DFT (PBEsol) run on Cs2UI6 in Fm-3m, #225 finished: total magnetic moment per atom = 0.2 Bohr magnetons per atom
hybrid DFT (HSE06) run on ordered Rb1.5K0.5AgP in Pm, #6, point defect V(K) (q = 0), 32-atom cell, chemical potentials of the pure elements (remark: doubtful: it includes the strain energy of another functional's geometry) finished: defect formation enthalpy ΔHf = 1.4 eV
optPBE-vdW run on SnGe6STe6 in Cm, #8, point defect Te(Ge) (q = 0) (site 5 of 6), 42-atom cell, chemical potentials of the pure elements (remark: doubtful: it includes the strain energy of another functional's geometry) finished: defect formation enthalpy ΔHf = 1.5 eV
HSEsol run on CaAu5GaGe in Imm2, #44 finished: calculated Eg = 0.0 eV